Computed values

At the DFT-r2SCAN level, ZrN (Fm-3m) (under a constant hydrostatic pressure of 8 GPa, in tension along [111], other stresses relaxed, stress and strain counted from the hydrostatic state) shows a strain enthalpy at 1% tensile strain of 1.2 meV/atom, a strain enthalpy at 2.5% tensile strain of 7.7 meV/atom, a strain enthalpy at 5% tensile strain of 30.6 meV/atom, a strain enthalpy at 7.5% tensile strain of 68.3 meV/atom, a strain enthalpy at 10% tensile strain of 120.7 meV/atom and a strain enthalpy at 12.5% tensile strain of 187.0 meV/atom.
According to DFT-r2SCAN, RuSi (Pm-3m) (under a constant hydrostatic pressure of 4 GPa, in tension along [111], other stresses relaxed, stress and strain counted from the hydrostatic state) (remark: past the first instability in r2SCAN) has a strain enthalpy at 25% tensile strain of 305.9 meV/atom, a strain enthalpy at 27.5% tensile strain of 344.7 meV/atom, a strain enthalpy at 30% tensile strain of 382.6 meV/atom and a strain enthalpy at 32.5% tensile strain of 419.7 meV/atom.